1. initially bare Al(100), after adsorbing 9.4 F per nm², 1.27 nm² cell: r²SCAN+rVV10 (remark: a rebuilt layer, which a real surface needn't reach) mean Bader charge before the modification, lifted surface Al bonded to 5 F of the added atoms 0.00 e, post-modification mean Bader charge, lifted surface Al bonded to 5 added F 2.64 e, mean length before the modification step of the back bonds to aluminum that remain intact, at a lifted surface aluminum atom bonded to 5 of the added fluorine atoms 2.821 Å, average length of the intact Al–Al back bonds after surface modification, for a lifted surface Al bonded to 5 added F 2.872 Å
2. Si(110), each top Si atom capped by one H, after adsorption of 2.4 HF nm⁻², in-plane supercell area: 1.25 nm2: r²SCAN+rVV10 (remark: a rebuilt layer, which a real surface needn't reach) pre-modification mean Bader charge of surface Si that becomes bonded to 1 added H 0.45 e, Q_Bader (mean, after modification) of surface Si bonded to 1 added H 1.14 e, initial mean bond distance to back-bonded Si neighbors, intact bonds, for surface Si that takes up 1 added H 2.349 Å, average length of the unbroken Si–Si back bonds after surface modification, for surface Si atoms with 1 added H attached 2.349 Å
3. aminated monoclinic HfO2(001) (3.8 bridging NH2/nm², 3.8 bridging OH/nm²) after adsorption of 3.8 HF/nm², in-plane supercell area: 1.05 nm2: r²SCAN+rVV10 (remark: a rebuilt layer, which a real surface needn't reach; the starting surface has a lower form) pre-modification mean Bader charge of surface Hf that becomes bonded to 1 added F 2.68 e, Q_Bader (mean, after modification) of surface Hf bonded to 1 added F 2.73 e, mean length of the intact back bonds to N, O before the modification (surface Hf bonded to 1 F of the added atoms) 2.130 Å, mean length of the intact back bonds to N, O after the modification (surface Hf bonded to 1 F of the added atoms) 2.143 Å
4. 4H-SiC(0001), with one H on each top Si atom, after replacing 1.0 H per nm² by F, in-plane supercell area: 0.98 nm2: r²SCAN+rVV10 (remark: on the hexagonally stacked one of this polytype's two terraces) pre-modification mean Bader charge of surface Si that becomes bonded to 1 added F 2.87 e, Q_Bader (mean, after modification) of surface Si bonded to 1 added F 3.05 e, pre-modification average Si–C back-bond distance (bonds that remain unbroken) at surface Si sites that bind 1 added F 1.879 Å, post-modification average Si–C back-bond distance (unbroken bonds) at surface Si sites with 1 added F 1.864 Å
5. α-cristobalite SiO2(101) with 4.9 single silanols per nm², after replacing 0.6 OH per nm² by Cl, 1.63 nm² cell: r²SCAN+rVV10 pre-modification mean Bader charge of surface Si that becomes bonded to 1 added Cl 3.35 e, Q_Bader (mean, after modification) of surface Si bonded to 1 added Cl 3.30 e, pre-modification average Si–O back-bond distance (bonds that remain unbroken) at surface Si sites that bind 1 added Cl 1.617 Å, post-modification average Si–O back-bond distance (unbroken bonds) at surface Si sites with 1 added Cl 1.608 Å
6. originally pristine β-phase Si3N4(10-10) surface that has adsorbed 4.5 HCl per square nanometer, in-plane supercell area: 1.32 nm2: r²SCAN+rVV10 (remark: a rebuilt layer, which a real surface needn't reach) pre-modification mean Bader charge of surface N that becomes bonded to 1 added H -2.28 e, Q_Bader (mean, after modification) of surface N bonded to 1 added H -2.00 e, pre-modification average N–Si back-bond distance (bonds that remain unbroken) at surface N sites that bind 1 added H 1.614 Å, post-modification average N–Si back-bond distance (unbroken bonds) at surface N sites with 1 added H 1.707 Å
7. a rearranged form of amorphous InGaZnO4 with OH, after replacing 1.7 OH per nm² by Cl, 1.16 nm² cell: r²SCAN+rVV10 (remark: one patch of a glass that a learned potential made) pre-modification mean Bader charge of surface In that becomes bonded to 1 added Cl 1.98 e, Q_Bader (mean, after modification) of surface In bonded to 1 added Cl 1.93 e, pre-modification average In–O back-bond distance (bonds that remain unbroken) at surface In sites that bind 1 added Cl 2.209 Å, post-modification average In–O back-bond distance (unbroken bonds) at surface In sites with 1 added Cl 2.215 Å
8. initially bare Si0.5Ge0.5(100), with buckled dimers (p(2×2)), after adsorbing 9.8 Br per nm², in-plane supercell area: 1.23 nm2: r²SCAN+rVV10 (remark: a rebuilt layer, which a real surface needn't reach; one random arrangement of the alloy) mean Bader charge before the modification, lifted surface Si bonded to 3 Br of the added atoms -0.06 e, post-modification mean Bader charge, lifted surface Si bonded to 3 added Br 1.94 e, initial mean length of the Si–Ge back bonds that survive modification, for surface Si that ends up lifted and bonded to 3 added Br 2.461 Å, mean bond length after surface treatment for the retained back bonds to germanium of a lifted surface silicon atom binding 3 added Br 2.494 Å
9. initially bare CoSi2(111), ending in a Si-Co-Si trilayer, after adsorbing 16.4 H per nm², in-plane supercell area: 1.10 nm2: r²SCAN+rVV10 pre-modification mean Bader charge of surface Si that becomes bonded to 1 added H 0.41 e, Q_Bader (mean, after modification) of surface Si bonded to 1 added H 1.23 e, pre-modification average Si–Co back-bond distance (bonds that remain unbroken) at surface Si sites that bind 1 added H 2.264 Å, post-modification average Si–Co back-bond distance (unbroken bonds) at surface Si sites with 1 added H 2.300 Å
10. AlN(10-10), with one F on each top Al and one H on each top N, after adsorbing 2.2 HF per nm², in-plane supercell area: 0.93 nm2: r²SCAN+rVV10 (remark: a rebuilt layer, which a real surface needn't reach) mean Bader charge before the modification, lifted surface N bonded to 1 H of the added atoms -2.09 e, post-modification mean Bader charge, lifted surface N bonded to 1 added H -1.24 e
11. fluorinated monoclinic ZrO2(001) with a bridging F density of 7.5 nm⁻², after HF adsorption at 7.5 nm⁻², in-plane supercell area: 1.07 nm2: r²SCAN+rVV10 (remark: a rebuilt layer, which a real surface needn't reach) pre-modification mean Bader charge of surface O that becomes bonded to 2 added H -1.19 e, Q_Bader (mean, after modification) of surface O bonded to 2 added H -1.23 e, pre-modification average O–Zr back-bond distance (bonds that remain unbroken) at surface O sites that bind 2 added H 1.968 Å, post-modification average O–Zr back-bond distance (unbroken bonds) at surface O sites with 2 added H 2.325 Å
12. reconstructed clean β-Ga2O3(010) surface after replacement of 7.3 O atoms per nm² with 2 Cl each, in-plane supercell area: 1.37 nm2: r²SCAN+rVV10 (remark: a rebuilt layer, which a real surface needn't reach) mean Bader charge before the modification, lifted surface Ga bonded to 4 Cl of the added atoms 1.92 e, post-modification mean Bader charge, lifted surface Ga bonded to 4 added Cl 1.65 e
13. clean C(100)-(2×1) surface of diamond, with symmetric dimers, after uptake of 15.8 O atoms/nm², in-plane supercell area: 1.01 nm2: r²SCAN+rVV10 (remark: a rebuilt layer, which a real surface needn't reach; r2SCAN+rVV10's magnetism here may be an artefact) pre-modification mean Bader charge of surface C that becomes bonded to 1 added O -0.02 e, Q_Bader (mean, after modification) of surface C bonded to 1 added O 0.70 e, initial mean bond distance to back-bonded C neighbors, intact bonds, for surface C that takes up 1 added O 1.531 Å, average length of the unbroken C–C back bonds after surface modification, for surface C atoms with 1 added O attached 1.556 Å
14. HF-treated ZnO(10-10) (wurtzite, bare before treatment, 8.9 molecules adsorbed per nm²), in-plane supercell area: 1.34 nm2: r²SCAN+rVV10 (remark: a rebuilt layer, which a real surface needn't reach) pre-modification mean Bader charge of surface Zn that becomes bonded to 2 added F 1.29 e, Q_Bader (mean, after modification) of surface Zn bonded to 2 added F 1.37 e, pre-modification average Zn–O back-bond distance (bonds that remain unbroken) at surface Zn sites that bind 2 added F 2.009 Å, post-modification average Zn–O back-bond distance (unbroken bonds) at surface Zn sites with 2 added F 1.943 Å
15. clean (10-10) surface of GaN following HF adsorption to a coverage of 9.1 molecules/nm², in-plane supercell area: 0.99 nm2: r²SCAN+rVV10 (remark: a rebuilt layer, which a real surface needn't reach) pre-modification mean Bader charge of surface Ga that becomes bonded to 1 added F 1.60 e, Q_Bader (mean, after modification) of surface Ga bonded to 1 added F 1.79 e, pre-modification average Ga–N back-bond distance (bonds that remain unbroken) at surface Ga sites that bind 1 added F 1.895 Å, post-modification average Ga–N back-bond distance (unbroken bonds) at surface Ga sites with 1 added F 1.924 Å
16. reconstruction of the fluorinated rutile TiO2 (110) facet with terminally bound and bridging F atoms, after HF adsorption (5.2 molecules nm⁻²), in-plane supercell area: 1.15 nm2: r²SCAN+rVV10 (remark: a rebuilt layer, which a real surface needn't reach; sensitive to the slab's thickness) mean Bader charge before the modification, lifted surface Ti bonded to 2 F of the added atoms 2.40 e, post-modification mean Bader charge, lifted surface Ti bonded to 2 added F 2.50 e, mean length of the intact back bonds to F, O before the modification (lifted surface Ti bonded to 2 F of the added atoms) 2.043 Å, mean length of the intact back bonds to F, O after the modification (lifted surface Ti bonded to 2 F of the added atoms) 2.005 Å
17. NiAl(110) surface carrying 13.0 adsorbed nitrogen atoms per nm², with no adsorbates beforehand, in-plane supercell area: 0.92 nm2: r²SCAN+rVV10 (remark: a rebuilt layer, which a real surface needn't reach) mean Bader charge before the modification, lifted surface Ni bonded to 2 N of the added atoms -1.81 e, post-modification mean Bader charge, lifted surface Ni bonded to 2 added N 0.04 e, initial mean length of the Ni–Al back bonds that survive modification, for surface Ni that ends up lifted and bonded to 2 added N 2.482 Å, mean bond length after surface treatment for the retained back bonds to aluminum of a lifted surface nickel atom binding 2 added N 2.707 Å
18. fluorinated (111) surface of MgO bearing 13.1 bridging F per nm², following replacement of 3.3 O per nm² by 2 F apiece, in-plane supercell area: 0.92 nm2: r²SCAN+rVV10 (remark: a rebuilt layer, which a real surface needn't reach) pre-modification mean Bader charge of surface Mg that becomes bonded to 1 added F 1.75 e, Q_Bader (mean, after modification) of surface Mg bonded to 1 added F 1.76 e, average length of intact back bonds to F and O before modification, for surface Mg that bonds to 1 added F 2.072 Å, modified-surface average length of uncleaved back bonds to fluorine and oxygen, for surface magnesium bound to 1 of the introduced fluorine atoms 2.066 Å
19. RuAl(110) surface carrying 16.0 adsorbed bromine atoms per nm², with no adsorbates beforehand, in-plane supercell area: 1.00 nm2: r²SCAN+rVV10 (remark: a rebuilt layer, which a real surface needn't reach; r2SCAN+rVV10's magnetism here may be an artefact) pre-modification mean Bader charge of surface Al that becomes bonded to 1 added Br 1.72 e, Q_Bader (mean, after modification) of surface Al bonded to 1 added Br 2.11 e, pre-modification average Al–Ru back-bond distance (bonds that remain unbroken) at surface Al sites that bind 1 added Br 2.574 Å, post-modification average Al–Ru back-bond distance (unbroken bonds) at surface Al sites with 1 added Br 2.564 Å
20. InP(110) surface carrying 2.7 adsorbed fluorine atoms per nm², with no adsorbates beforehand, in-plane supercell area: 1.47 nm2: r²SCAN+rVV10 (remark: a rebuilt layer, which a real surface needn't reach) mean Bader charge before the modification, lifted surface In bonded to 1 F of the added atoms 0.87 e, post-modification mean Bader charge, lifted surface In bonded to 1 added F 0.73 e, initial mean length of the In–P back bonds that survive modification, for surface In that ends up lifted and bonded to 1 added F 2.519 Å, mean bond length after surface treatment for the retained back bonds to phosphorus of a lifted surface indium atom binding 1 added F 3.043 Å
21. initially bare Ge(100), with buckled dimers (p(2×2)), after adsorbing 6.3 H per nm², 1.28 nm² cell: r²SCAN+rVV10 pre-modification mean Bader charge of surface Ge that becomes bonded to 1 added H 0.07 e, Q_Bader (mean, after modification) of surface Ge bonded to 1 added H 0.31 e, initial mean bond distance to back-bonded Ge neighbors, intact bonds, for surface Ge that takes up 1 added H 2.500 Å, average length of the unbroken Ge–Ge back bonds after surface modification, for surface Ge atoms with 1 added H attached 2.463 Å
22. clean Mo(110) surface after uptake of 4.8 Cl atoms/nm², in-plane supercell area: 0.84 nm2: r²SCAN+rVV10 pre-modification mean Bader charge of surface Mo that becomes bonded to 1 added Cl -0.07 e, Q_Bader (mean, after modification) of surface Mo bonded to 1 added Cl 0.15 e, initial mean bond distance to back-bonded Mo neighbors, intact bonds, for surface Mo that takes up 1 added Cl 2.695 Å, average length of the unbroken Mo–Mo back bonds after surface modification, for surface Mo atoms with 1 added Cl attached 2.703 Å
23. initially bare α-Al2O3(0001), after adsorbing 15.3 HCl per nm², 1.37 nm² cell: r²SCAN+rVV10 (remark: a rebuilt layer, which a real surface needn't reach) pre-modification mean Bader charge of surface O that becomes bonded to 1 added H -1.72 e, Q_Bader (mean, after modification) of surface O bonded to 1 added H -1.52 e, pre-modification average O–Al back-bond distance (bonds that remain unbroken) at surface O sites that bind 1 added H 1.871 Å, post-modification average O–Al back-bond distance (unbroken bonds) at surface O sites with 1 added H 1.907 Å